Calculations on Mn at the Σ5 (310)[001] symmetric tilt grain boundary in fcc Cu (substituting for Cu 2.7 Å from the boundary plane, one solute atom per 0.81 nm²) with r2SCAN meta-GGA (remark: this method missed its lab check) yield an E_seg vs. substitutional solute in bulk Cu (E_seg < 0: segregation favored) of -0.03 eV.
With DFT (PBEsol), we obtain for Ru at the coincidence interface of Cu(111) with Ru(0001) (one solute atom per 0.72 nm², matched at 13:12 surface cells, rotated by 16.1°, Ru strained by -2.7% and -2.7%) (remark: not checked against measurements; an idealized interface, with no sites tried inside the Ru) a min E_seg vs. substitutional solute in bulk Cu (E_seg < 0: segregation favored) of -0.43 eV.
Calculations on Si at the coincidence interface of Cu(111) with Si-terminated 3C-SiC(111) (one solute atom per 0.72 nm², matched at 13:9 surface cells, rotated by 13.9°, SiC strained by -1.4% and -1.4%) with r2SCAN meta-GGA (remark: not checked against measurements; an idealized interface, with no sites tried inside the SiC) yield a min E_seg vs. substitutional solute in bulk Cu (E_seg < 0: segregation favored) of -0.34 eV.
With DFT (PBEsol), we obtain for Sn at the Cu(111)/Ta-terminated rock-salt TaN(111) coincidence interface (one solute atom per 0.72 nm², matched at 13:9 surface cells, rotated by 13.9°, TaN strained by -2.3% and -2.3%) (remark: not checked against measurements; an idealized interface, with no sites tried inside the TaN; the partner has distorted) a min E_seg vs. substitutional solute in bulk Cu (E_seg < 0: segregation favored) of -0.35 eV.
Calculations on interfacial Ag in the coincidence cell of Cu(111) on Ta-terminated trigonal Ta₂N(0001) (one solute atom per 0.72 nm², matched at 13:9 surface cells, rotated by 13.9°, Ta2N strained by -1.2% and -1.2%) with RPBE (remark: not checked against measurements; an idealized interface, with no sites tried inside the Ta2N) yield a min E_seg vs. substitutional solute in bulk Cu (E_seg < 0: segregation favored) of -0.21 eV.
With r2SCAN meta-GGA, we obtain for Bi segregant at the Ti-terminated Cu(111)/TiN(111) coincidence interface (substituting on the most open Cu site, one solute atom per 0.66 nm², matched at 4:3 surface cells, rotated by 30°, TiN strained by -2.4% and -2.4%) (remark: not checked against measurements; an idealized interface, with no sites tried inside the TiN) an E_seg vs. substitutional solute in bulk Cu (E_seg < 0: segregation favored) of -0.40 eV.
With DFT (PBEsol), we obtain for Cl at the coincidence interface of Cu(111) with Al-terminated α-Al2O3(0001) (one solute atom per 0.72 nm², matched at 13:4 surface cells, rotated by 13.9°, Al2O3 strained by -4.2% and -4.2%) (remark: not checked against measurements; an idealized interface, with no sites tried inside the Al2O3; the cell's two interfaces act on each other across the thin layer) a min E_seg vs. substitutional solute in bulk Cu (E_seg < 0: segregation favored) of -1.55 eV.
With r2SCAN+rVV10, we obtain for Al at the coincidence interface of Cu(111) with two sheets of graphene (substituting on the most open Cu site, one solute atom per 0.66 nm², matched at 12:13 surface cells, rotated by 16.1°, graphene strained by -1.5% and -1.5%) (remark: not checked against measurements; an idealized interface, with no sites tried inside the graphene) an E_seg vs. substitutional solute in bulk Cu (E_seg < 0: segregation favored) of -0.08 eV.
Calculations on silver at the coincidence-lattice interface between Cu(111) and the N-terminated (000-1) face of wurtzite-structure AlN (substituting for Cu 0.8 Å from the interface plane, one solute atom per 0.72 nm², matched at 13:9 surface cells, rotated by 13.9°, AlN strained by -2.2% and -2.2%) with r2SCAN meta-GGA (remark: not checked against measurements; an idealized interface, with no sites tried inside the AlN) yield an E_seg vs. substitutional solute in bulk Cu (E_seg < 0: segregation favored) of -0.27 eV.
Calculations on Ti at the Cu/SiO₂ coincidence phase boundary, (111) plane of Cu against the O-terminated (0001) plane of α-quartz SiO₂ (one solute atom per 0.66 nm², matched at 4:1 surface cells, rotated by 0°, SiO2 strained by 2.8% and 2.8%) with r2SCAN meta-GGA (remark: not checked against measurements; an idealized interface, with no sites tried inside the SiO2) yield a min E_seg vs. substitutional solute in bulk Cu (E_seg < 0: segregation favored) of -3.41 eV.